Calculated properties

Calculations on an M-phase (P21/c) ZrO2 (-101) film with 8 layers of metal ions and vacuum on both sides (adsorbate density 2 H2O/35 Å² on each face) with r2SCAN+rVV10 (remark: not checked against measurements) yield a relative energy ΔE taking the bulk m-phase (P21/c) and isolated H2O at 0 K as zero of 61.1 meV per cation.
Calculations on an unsupported (100) nanosheet comprising 8 cationic layers of t-HfO2 (P42/nmc) (Miller indices referred to a 3.6 × 3.6 × 5.2 Å cell, 3 H2O adsorbed per 37 Å² surface cell on each side) with r2SCAN on r2SCAN+rVV10 geometries (remark: not checked against measurements; it may have no barrier to the lower form; only metastable) yield a relative energy ΔE taking the bulk m-phase (P21/c) and isolated H2O at 0 K as zero of 75.0 meV per cation.
With r2SCAN on r2SCAN+rVV10 geometries, we obtain for a free-standing (110) film of 8 cation layers cut from tetragonal (P42/nmc) Hf0.5Zr0.5O2 (indexed on a 3.6 × 3.6 × 5.2 Å cell, Hf and Zr in alternate planes, with 2 H2O taken up on each face per 26 Å² cell) (remark: not checked against measurements; it may have no barrier to the lower form; only metastable) a relative energy ΔE taking the bulk m-phase (P21/c) and isolated H2O at 0 K as zero of 58.0 meV per cation.